Simulation summary

Q: What does r2SCAN+rVV10 give for the reaction Hf-O + H2O → Hf-OH + H-O of one molecule with one Hf-O bond in amorphous Hf2Si2O5N2 (at one 2.21 Å bond picked for a low transition state, with the attacked Hf bonded to 6 O, and the leaving O to 3 Hf at angles of 99° and 137° to the bond, in the product) (remark: a learned potential made the glass; other bonds change too; the attacked bond doesn't fully break)?
A: The leaving-group distance d(Hf–O_lg) at the attacked Hf is 2.37 Å, the separation between the Hf under attack and the incoming molecule's O is 2.17 Å, the distance between the O of the molecule and the transferred H is 3.47 Å and the distance between the leaving O and the transferred H is 0.97 Å.

Q: What does r2SCAN+rVV10 give for the reaction Hf-O + H2O → Hf-OH + H-O of one molecule with one Hf-O bond in amorphous phase of HfSiO4 (product of attack at the Hf of one HfO6 unit, on a typical 2.07 Å bond whose leaving O was shared by 3 Hf at 98° and 138° to it) (remark: a learned potential made the glass; other bonds change too; the attacked bond doesn't fully break)?
A: The leaving-group distance d(Hf–O_lg) at the attacked Hf is 2.26 Å, the separation between the Hf under attack and the incoming molecule's O is 2.16 Å, the distance between the O of the molecule and the transferred H is 2.80 Å and the distance between the leaving O and the transferred H is 0.98 Å.

Task: estimate the r2SCAN+rVV10 result for the reaction Hf-O + H2 → Hf-H + H-O of one molecule with one Hf-O bond in amorphous phase of HfO2 (product state at one 2.35 Å bond chosen for a low-energy transition state, attacked Hf bonded to 6 O, leaving O bonded to 3 Hf at 101° and 139° to that bond) (remark: a learned potential made the glass; other bonds change too).
Answer: leaving-group distance d(Hf–O_lg) at the attacked Hf 3.02 Å, separation between the Hf under attack and the incoming molecule's attacking H 2.04 Å, H–H separation between the attacking and transferring atoms of the molecule 2.06 Å and distance between the leaving O and the transferred H 0.98 Å